Compound	Case	Method	Remark	s-projected atomic spin population (PAW sphere) [electrons]	p-orbital spin population in the atom's PAW sphere [electrons]	d-projected spin population within the atomic PAW sphere [electrons]
underdense amorphous InGaZnO4 of density 5.53 g/cm³	In atom (neighbours O at 2.03, 2.11, 2.21, 2.24 and 2.27 Å; nearest metal Ga at 2.91 Å; 4.86 Å from the defect) at an O vacancy (charge +1; the missing O was bonded to 1 In, 1 Ga and 1 Zn; nearest metals In at 2.3 Å, Zn at 2.3 Å, Ga at 2.6 Å, Zn at 3.2 Å and Zn at 3.4 Å)	DFT-r2SCAN	a learned potential made the glass; it may ionize in a larger cell	0.003	0.001	0.000